{"formula": "BaGeTe3", "sg": "C2/m, monoclinic", "xc": "r²SCAN+rVV10", "gap slope with pressure [meV/GPa]": -163, "theoretical gap slope with log volume [eV]": 3.78, "hydrostatic bulk modulus [GPa]": 23.2}
{"formula": "Sr3Al2As4", "sg": "C2/c, monoclinic", "xc": "r²SCAN+rVV10", "gap slope with pressure [meV/GPa]": -38.0, "theoretical gap slope with log volume [eV]": 1.93, "theoretical least direct gap slope with log volume [eV]": 1.93, "hydrostatic bulk modulus [GPa]": 50.7}
{"formula": "copper selenite (CuSeO3)", "sg": "P2_1/m, monoclinic", "xc": "r²SCAN+rVV10", "gap slope with pressure [meV/GPa]": 9.6, "theoretical gap slope with log volume [eV]": -0.26, "theoretical least direct gap slope with log volume [eV]": -0.27, "log moment slope with log volume": 0.08, "hydrostatic bulk modulus [GPa]": 27.2}
{"formula": "BaAgScTe3", "sg": "Cmcm, orthorhombic", "xc": "r²SCAN+rVV10", "gap slope with pressure [meV/GPa]": -41.2, "theoretical gap slope with log volume [eV]": 1.77, "theoretical least direct gap slope with log volume [eV]": 1.16, "hydrostatic bulk modulus [GPa]": 42.9}
{"formula": "erbium pyrogermanate (Er2Ge2O7)", "xc": "r²SCAN", "remark": "4f levels left out", "gap slope with pressure [meV/GPa]": 36.9, "theoretical gap slope with log volume [eV]": -5.77, "theoretical least direct gap slope with log volume [eV]": -5.77, "hydrostatic bulk modulus [GPa]": 157}
{"formula": "fcc Kr", "sg": "Fm-3m", "xc": "r²SCAN+rVV10", "gap slope with pressure [meV/GPa]": 111, "theoretical gap slope with log volume [eV]": -0.49, "theoretical least direct gap slope with log volume [eV]": -0.49, "hydrostatic bulk modulus [GPa]": 4.4, "measured": "bulk modulus = 3.44 GPa (solid)"}
{"formula": "InSnF3", "sg": "Cm, monoclinic", "xc": "r²SCAN+rVV10", "gap slope with pressure [meV/GPa]": -216, "theoretical gap slope with log volume [eV]": 1.98, "theoretical least direct gap slope with log volume [eV]": 0.59, "hydrostatic bulk modulus [GPa]": 9.2}
{"formula": "ZnP2S6", "sg": "C2/c, monoclinic", "xc": "r²SCAN", "gap slope with pressure [meV/GPa]": -26.0, "theoretical gap slope with log volume [eV]": 0.73, "theoretical least direct gap slope with log volume [eV]": 0.73, "hydrostatic bulk modulus [GPa]": 28.1}
{"formula": "MgHg2CdTe4", "sg": "I-42m", "xc": "r²SCAN+rVV10", "gap slope with pressure [meV/GPa]": 71.0, "theoretical gap slope with log volume [eV]": -2.96, "theoretical least direct gap slope with log volume [eV]": -2.96, "hydrostatic bulk modulus [GPa]": 41.7}
{"formula": "BaAg2SiTeSe3", "sg": "Cm, monoclinic", "xc": "r²SCAN+rVV10", "gap slope with pressure [meV/GPa]": -30.7, "theoretical gap slope with log volume [eV]": 1.23, "theoretical least direct gap slope with log volume [eV]": 3.48, "hydrostatic bulk modulus [GPa]": 40.1}
{"formula": "actinium oxychloride (AcOCl)", "sg": "P4/nmm, tetragonal", "xc": "r²SCAN", "gap slope with pressure [meV/GPa]": -62.5, "theoretical gap slope with log volume [eV]": 4.40, "theoretical least direct gap slope with log volume [eV]": 4.04, "hydrostatic bulk modulus [GPa]": 70.4}
{"formula": "C14H18N4", "sg": "Pc, monoclinic", "xc": "r²SCAN+rVV10", "gap slope with pressure [meV/GPa]": -88.2, "theoretical gap slope with log volume [eV]": 0.93, "theoretical least direct gap slope with log volume [eV]": 0.80, "hydrostatic bulk modulus [GPa]": 10.5}
{"formula": "CsNa3P4O12·4H2O", "sg": "Imm2, orthorhombic", "xc": "r²SCAN", "gap slope with pressure [meV/GPa]": 110, "theoretical gap slope with log volume [eV]": -3.24, "hydrostatic bulk modulus [GPa]": 29.4}
{"formula": "ZnNiPdO4", "sg": "Imma", "xc": "r²SCAN+U", "gap slope with pressure [meV/GPa]": -3.0, "theoretical gap slope with log volume [eV]": 0.53, "theoretical least direct gap slope with log volume [eV]": 0.51, "log moment slope with log volume": -0.04, "hydrostatic bulk modulus [GPa]": 175}
{"formula": "Ba4CaCu2Fe4F28", "sg": "C2, monoclinic", "xc": "r²SCAN+U", "gap slope with pressure [meV/GPa]": -22.1, "theoretical gap slope with log volume [eV]": 0.96, "theoretical least direct gap slope with log volume [eV]": 0.99, "log moment slope with log volume": -0.02, "hydrostatic bulk modulus [GPa]": 43.6}
{"formula": "Cu2TiF8", "sg": "C2/m, monoclinic", "xc": "r²SCAN", "gap slope with pressure [meV/GPa]": -26.2, "theoretical gap slope with log volume [eV]": 1.55, "theoretical least direct gap slope with log volume [eV]": 1.56, "log moment slope with log volume": -0.02, "hydrostatic bulk modulus [GPa]": 59.0}